DFT results

formula; system; method; remark; result
amorphous In-Ga oxide (In:Ga = 1:2); "In atom (bonded to 5 O; 2.95 Å from the defect) at interstitial H (charge -1; as H on metal; nearest metals In at 1.8 Å, Ga at 2.3 Å, Ga at 2.5 Å, In at 3.0 Å and In at 3.1 Å)"; r2SCAN; "such values missed their lab check, which had only other elements; a learned potential made the glass; usually not the lowest form at this charge; the sign means little, as η is near 1"; "¹¹⁵In NQCC (C_Q) 307 MHz; asymmetry parameter of the nuclear quadrupole interaction 0.91"
amorphous In-Ga mixed oxide with a molar In-to-Ga ratio of 1:5; "In atom (bonded to 6 O; 3.73 Å from the defect) at an O vacancy (charge 0; the missing O was bonded to 3 Ga; nearest metals Ga at 1.4 Å, Ga at 1.7 Å, Ga at 2.8 Å, Ga at 3.1 Å and Ga at 3.3 Å)"; r2SCAN; "such values missed their lab check, which had only other elements; a learned potential made the glass; includes a lasting rearrangement of the glass"; "¹¹⁵In NQCC (C_Q) 201 MHz; asymmetry parameter of the nuclear quadrupole interaction 0.26"
amorphous In-Ga-Zn oxide (In:Ga:Zn = 3:1:1); In atom (bonded to 6 O at 2.09 to 2.34 Å), defect-free, quenched sample 7; r²SCAN with semicore states; "such values missed their lab check, which had only other elements; a learned potential made the glass"; ¹¹⁵In NQCC (C_Q) -178 MHz
amorphous In-Ga mixed oxide with a molar In-to-Ga ratio of 1:1; "In atom (bonded to 5 O; 3.06 Å from the defect) at an O vacancy holding two H (charge +2; as one H on metal and a hydroxyl; the missing O was bonded to 3 In and 1 Ga; nearest metals In at 2.0 Å, In at 2.2 Å, Ga at 2.4 Å, In at 2.8 Å and In at 3.8 Å)"; HSE06 on r²SCAN geometries; "such values missed their lab check, which had only other elements; a learned potential made the glass"; ¹¹⁵In NQCC (C_Q) 179 MHz